Computed values

[r²SCAN] Sr6GaN5 [P63/mcm]: high-frequency dielectric constant = 5.38, ionic dielectric constant ε_ion = 9.06, index of refraction (n) = 2.32, optical birefringence = 0.142, optical reflectivity at photon energies below Eg = 0.158, electronic part of the polarisability (αel) = 35.5 Å³ per formula unit
[r²SCAN] BaGa(BO3)F2 [P63/m, hexagonal]: high-frequency dielectric constant = 2.83, ionic dielectric constant ε_ion = 6.78, index of refraction (n) = 1.68, optical birefringence = 0.059, optical reflectivity at photon energies below Eg = 0.065, electronic part of the polarisability (αel) = 8.97 Å³ per formula unit
[r2SCAN and r2SCAN+rVV10] Ag2ScGaSe4 [I-4, tetragonal]: high-frequency dielectric constant = 6.95, ionic dielectric constant ε_ion = 2.89, index of refraction (n) = 2.64, optical birefringence = 0.011, optical reflectivity at photon energies below Eg = 0.202, electronic part of the polarisability (αel) = 32.8 Å³ per formula unit
[r2SCAN+U and HSE06] Ti2VO6 [P42/mnm, tetragonal] (remark: has imaginary modes): high-frequency dielectric constant = 6.53, index of refraction (n) = 2.55, optical birefringence = 0.108, optical reflectivity at photon energies below Eg = 0.191, electronic part of the polarisability (αel) = 14.3 Å³ per formula unit, highest polar LO phonon frequency = 856 1/cm
[r²SCAN] Bi3InO6 [R-3, rhombohedral]: high-frequency dielectric constant = 5.31, ionic dielectric constant ε_ion = 18.7, index of refraction (n) = 2.30, optical birefringence = 0.110, optical reflectivity at photon energies below Eg = 0.156, electronic part of the polarisability (αel) = 23.3 Å³ per formula unit
[r²SCAN] BaHf(PO4)2 [C2/m]: high-frequency dielectric constant = 2.83, ionic dielectric constant ε_ion = 9.51, index of refraction (n) = 1.68, optical birefringence = 0.022, optical reflectivity at photon energies below Eg = 0.065, electronic part of the polarisability (αel) = 16.2 Å³ per formula unit
[r²SCAN] ZrAsO4 [Cm, monoclinic]: high-frequency dielectric constant = 3.69, ionic dielectric constant ε_ion = 7.92, index of refraction (n) = 1.92, optical birefringence = 0.160, optical reflectivity at photon energies below Eg = 0.099, electronic part of the polarisability (αel) = 10.1 Å³ per formula unit
[HSE] 4H-ZnSe [P63mc, hexagonal]: high-frequency dielectric constant = 6.00, index of refraction (n) = 2.45, optical birefringence = 0.011, optical reflectivity at photon energies below Eg = 0.177, electronic part of the polarisability (αel) = 6.79 Å³ per formula unit [experiment: ZnSe (F-43m): electronic permittivity 5.7, refractive index 2.4 (at 2500 nm)]
[r²SCAN] Zn2NI [Pnma, orthorhombic]: high-frequency dielectric constant = 5.93, ionic dielectric constant ε_ion = 15.5, index of refraction (n) = 2.44, optical birefringence = 0.077, optical reflectivity at photon energies below Eg = 0.175, electronic part of the polarisability (αel) = 11.8 Å³ per formula unit
[HSE] TlIn3S5 [C2/m]: high-frequency dielectric constant = 6.70, index of refraction (n) = 2.59, optical birefringence = 0.101, optical reflectivity at photon energies below Eg = 0.196, electronic part of the polarisability (αel) = 34.2 Å³ per formula unit
[HSE] NbVF6 [P-1, triclinic]: high-frequency dielectric constant = 2.87, index of refraction (n) = 1.69, optical birefringence = 0.062, optical reflectivity at photon energies below Eg = 0.066, electronic part of the polarisability (αel) = 10.6 Å³ per formula unit
[HSE] V6O5F19 [Cm]: high-frequency dielectric constant = 2.96, index of refraction (n) = 1.72, optical birefringence = 0.075, optical reflectivity at photon energies below Eg = 0.070, electronic part of the polarisability (αel) = 33.6 Å³ per formula unit